Simulation summary

[r²SCAN] zirconium mononitride (Fm-3m), dissolved Y, Δμ_i ≤ 0 and vacancy E_f ≥ 0 as the only bounds on the rich limits, no limits from other compounds (remark: this method missed its lab check): equilibrium activation energy for diffusion by the Zr vacancy mechanism, relative to its most stable site (Zr-rich limit) = 6.57 eV, N-rich equilibrium activation enthalpy of diffusion via V_Zr, with its most stable site as the zero of energy = 4.35 eV